First-principles data

compound	symmetry	theory	magnetization M [Bohr magnetons per atom]
SrSc7As4S4	R-3m	DFT (r2SCAN)	0.00